Ruddlesden-Popper Ba2ZrO4, (001) film at 0% biaxial strain, space group I4/mmm | HSE06 on r²SCAN+rVV10 geometries (remark: not checked against measurements; functionals give different space groups) | calculated band gap: 4.64 eV
the gas-phase reaction MgCl(NMe2) → MgCl + NMe2 | a collision-limit estimate on r²SCAN-D4//PBE0-D3(BJ) (remark: not checked against measurements) | log10 of the upper-bound first-order rate constant (s⁻¹) in the high-pressure limit at 200 °C: -9.1 | log10 of the upper-bound first-order rate constant (s⁻¹) in the high-pressure limit at 300 °C: -4.3 | log10 of the upper-bound first-order rate constant (s⁻¹) in the high-pressure limit at 400 °C: -1.0
Ni3Si (#221), 0.2 at% Si above stoichiometry | PBEsol + transition-state theory with r²SCAN vibrations (remark: the same calculation in r2SCAN missed its lab check on diffusion in compounds) | activation energy for net-transport (non-tracer) diffusion of whole formula units at 300 °C: 2.41 eV | log10[Df.u. (cm² s⁻¹)] for net mass transport of complete formula units, not tracer diffusion, at 100 °C: -34.7 | log10[Df.u. (cm² s⁻¹)] for net mass transport of complete formula units, not tracer diffusion, at 300 °C: -23.3 | log10[Df.u. (cm² s⁻¹)] for net mass transport of complete formula units, not tracer diffusion, at 400 °C: -20.2
Cl/Si(100) at a coverage of 10.2 atoms/nm² (starting from the clean p(2×2) buckled-dimer surface), one impact of a neutral 25 eV Ar atom, incidence ⊥ surface, Cl 1.95 Å off the incident axis at depth 1.1 Å, Si 1.75 Å off it at depth 4.3 Å, slab T = 0 K, depth from the top host atom (+ below, − above) | r²SCAN molecular dynamics (remark: one trajectory, not a mean) | lattice kinetic energy of the slab at time 452.4 fs: 6.84 eV | lattice kinetic energy of the slab at time 494.4 fs: 7.21 eV
the C11b WSi2(110) / 7.1 Cl atoms per nm² / C11b WSi2(110) junction, listed from the bottom up, close-packed rows parallel | r²SCAN + Landauer transport (remark: this method missed its lab check on sharp joins of pure metals; an idealized interface; sensitive to the cell, as the crystal has few channels) | area-specific resistance: 12.3 fΩ m² | mean electron reflectivity: 61.9 % | G/A (Landauer): 0.05018 ×10¹⁵ S/m²
perovskite polymorph of CdHfO3, space group R3c, zero stress, pseudocubic axes with a ≤ b ≤ c | r²SCAN+rVV10 (remark: this method missed its lab check) | soft-mode frequency (E ∥ a): 99 cm⁻¹ | soft phonon frequency for polarization along b: 99 cm⁻¹ | frequency of the soft mode polarized along c: 99 cm⁻¹ | Δε_soft/ε_ion along a: 0.13 | soft-mode share of the b-axis lattice permittivity: 0.13 | c-axis soft-mode contribution normalized to the c-axis ionic dielectric constant: 0.13
free-standing puckered GeS ML with S at one Ge site | HSE06 (remark: the same atoms are lower as another defect; not checked against measurements) | formation energy when neutral (from α-S and diamond-structure Ge): 1.51 eV | neutral-state formation energy at the Ge-rich chemical potential limit: 1.95 eV | neutral-state formation energy at the S-rich chemical potential limit: 1.07 eV
germanium (100) surface, initially bare with p(2×2) buckled dimers, with 6.3 × 10¹⁴ F atoms/cm² adsorbed, cell area 1.28 nm² | r²SCAN+rVV10 (remark: this method missed its lab check on level shifts) | surface-modification-induced change in vacuum level relative to the electrostatic potential at the slab center: 2.20 eV
InGaZnO4 in the amorphous phase, Ga atom (bonded to 4 O; 3.60 Å from the defect) at an O vacancy holding one H (charge +1; as H on metal; the missing O was bonded to 2 In and 1 Zn; nearest metals In at 2.0 Å, In at 2.2 Å, Zn at 2.6 Å, Ga at 3.4 Å and Ga at 3.6 Å) | HSE06 on r²SCAN geometries (remark: such values missed their lab check; a learned potential made the glass; includes a lasting rearrangement of the glass; the sign means little, as η is near 1) | C_Q(⁷¹Ga): -15.7 MHz
amorphous In-Ga-Zn-O (In:Ga:Zn = 10:1:1), O atom (bonded to 3 In; to 3 In and 1 Zn without the defect; 2.61 Å from the defect) at an O vacancy (charge +2; the missing O was bonded to 3 In; nearest metals In at 1.9 Å, In at 2.2 Å, In at 2.6 Å, In at 3.5 Å and In at 3.7 Å) | LAK on r²SCAN geometries (remark: such values missed their lab check; a learned potential made the glass; the structure isn't a minimum in HSE06; includes a lasting rearrangement of the glass) | nuclear quadrupole coupling constant C_Q of ¹⁷O: 4.37 MHz
surface reaction NHN_ads → N2_ads + H_ads on single-crystal Ru(10-15) | rev-vdW-DF2 (remark: not checked against measurements) | energy change of the surface reaction, each species adsorbed on its own: -0.23 eV
gas-phase reaction GaH2(OiPr) → GaH + iPrOH | ωB97M-V//PBE0-D3(BJ) (remark: not checked against measurements) | ΔH^‡(298 K), single step: 235.2 kJ/mol | one-step free-energy barrier, ΔG‡, at T = 298 K and p = 1 bar: 232 kJ/mol | one-step free-energy barrier, ΔG‡, at T = 500 K and p = 1 bar: 231 kJ/mol | one-step free-energy barrier, ΔG‡, at T = 700 K and p = 1 bar: 230 kJ/mol